In-Ga-O in the amorphous phase (In:Ga at. ratio 3:1), In atom (bonded to 6 O; 2.74 Å from the defect) at an O vacancy holding two H (charge +2; as one H on metal and a hydroxyl; the missing O was bonded to 1 In and 2 Ga; nearest metals In at 1.8 Å, Ga at 1.8 Å, Ga at 2.7 Å, Ga at 2.9 Å and Ga at 3.5 Å)
functional: LAK on r2SCAN geometries
remark: such values missed their lab check, which had only other elements; a learned potential made the glass
¹¹⁵In C_Q: -156 MHz

amorphous In-Zn oxide (In:Zn = 1:1), In atom (bonded to 5 O; 3.16 Å from the defect) at interstitial H (charge +1; as a hydroxyl; nearest metals Zn at 2.4 Å, In at 2.5 Å, Zn at 2.6 Å, In at 2.7 Å and Zn at 2.7 Å)
functional: HSE06 on r2SCAN geometries
remark: such values missed their lab check, which had only other elements; a learned potential made the glass; includes a lasting rearrangement of the glass
¹¹⁵In C_Q: -331 MHz

amorphous multicomponent oxide with In, Ga and Zn cations in a mole ratio of 4:2:3, In atom (with a share of the trapped electrons; neighbours O at 2.18, 2.21 and 2.21 Å; nearest metal Zn at 2.65 Å; 3.98 Å from the defect) at an O vacancy holding one H (charge -1; as H on metal; the missing O was bonded to 2 In and 2 Zn; nearest metals Zn at 1.8 Å, Zn at 1.9 Å, In at 2.1 Å, In at 2.5 Å and Zn at 3.6 Å)
functional: LAK on r2SCAN geometries
remark: such values missed their lab check, which had only other elements; a learned potential made the glass; it may ionize in a larger cell; metals trap two of the electrons, and in HSE06 such forms are almost never as stable as charge +1; the sign means little, as η is near 1
¹¹⁵In C_Q: 306 MHz
η_Q: 0.94

amorphous multicomponent oxide with In, Ga and Zn cations in a mole ratio of 1:1:2, In atom (bonded to 4 O; 3.56 Å from the defect) at interstitial H (charge +1; as a hydroxyl; nearest metals Ga at 2.4 Å, Zn at 2.5 Å, Ga at 3.2 Å, In at 3.3 Å and In at 3.6 Å)
functional: LAK on r2SCAN geometries
remark: such values missed their lab check, which had only other elements; a learned potential made the glass
¹¹⁵In C_Q: 138 MHz

amorphous multicomponent oxide with In, Ga and Zn cations in a mole ratio of 10:1:1, In atom (bonded to 5 O at 2.05 to 2.23 Å), defect-free, quenched sample 4
functional: LAK on r2SCAN geometries
remark: such values missed their lab check, which had only other elements; a learned potential made the glass
¹¹⁵In C_Q: 112 MHz

amorphous multicomponent oxide with In, Ga and Zn cations in a mole ratio of 5:1:6, In atom (with a share of the trapped electrons; neighbours O at 2.08, 2.16, 2.27 and 2.30 Å; nearest metal Ga at 2.85 Å; 1.77 Å from the defect) at an O vacancy (charge 0; the missing O was bonded to 1 In, 1 Ga and 2 Zn; nearest metals Ga at 1.7 Å, In at 1.8 Å, Zn at 1.9 Å, Zn at 2.8 Å and Zn at 2.9 Å)
functional: HSE06 on r2SCAN geometries
remark: such values missed their lab check, which had only other elements; a learned potential made the glass
¹¹⁵In C_Q: -187 MHz
η_Q: 0.67

amorphous In-Ga-Zn oxide (In:Ga:Zn = 3:1:2), In atom (bonded to 5 O at 2.09 to 2.27 Å), defect-free, quenched sample 1
functional: HSE06 on r2SCAN geometries
remark: such values missed their lab check, which had only other elements; a learned potential made the glass
¹¹⁵In C_Q: 266 MHz

amorphous multicomponent oxide with In, Ga and Zn cations in a mole ratio of 3:2:1, In atom (bonded to 4 O at 1.99 to 2.17 Å), defect-free, quenched sample 2
functional: r2SCAN with semicore states
remark: such values missed their lab check, which had only other elements; a learned potential made the glass
¹¹⁵In C_Q: -371 MHz